Calculated properties

We ran r2SCAN+rVV10 on monoclinic Hg3SbI3 (Pm, monoclinic) and found that its average volume per atom is 37 Å³/atom.